Simulation summary

the gas-phase insertion TiI4 + SiF2 → Ti(SiF2I)I3
functional: PBE0-D3(BJ)//ωB97X-D3(BJ)
remark: the same calculation in ωB97M-V missed its lab check on transition metals' reaction enthalpies
reaction enthalpy ΔHr (298 K): -71.8 kJ mol⁻¹

protonolysis reaction TiHCl3(g) + H2(g) → TiH2Cl2(g) + HCl(g)
functional: CCSD(T)//ωB97X-D3(BJ)
remark: the same calculation in ωB97M-V missed its lab check on transition metals' reaction enthalpies
reaction enthalpy ΔHr (298 K): 190.1 kJ mol⁻¹